According to r2SCAN+rVV10, Fm-3m Cu(100) on Pnnm CuSe2(010) has an interfacial work of separation of 1.62 J/m2, a shortest interatomic distance across the interface of 2.37 Å and a work function of Cu minus that of CuSe₂ of -0.64 eV.
According to r2SCAN+rVV10 with HSE06 band edges, Pd(001) on ZnO(10−10) (wurtzite structure) has an n-type Schottky barrier height of 0.65 eV. In the lab, Pd on ZnO shows a Schottky barrier for electrons of 0.65 eV (n-type).
According to r2SCAN+rVV10 with HSE06 band edges, the Cmc2₁ WP₂(010)/I-42d CuGaS₂(101) interface (remark: this method failed a lab check: a barrier's change between two metals on one substrate) has an n-type Schottky barrier height of 1.07 eV and a p-type Schottky barrier height of 1.11 eV.
At the r2SCAN+rVV10 level, a P-3m1 SrMg₂Sb₂(0001)/Fm-3m AgBr(111) stack shows an interfacial work of separation of 0.98 J/m2, a shortest interatomic distance across the interface of 2.66 Å and an interfacial dipole energy of -1.03 eV.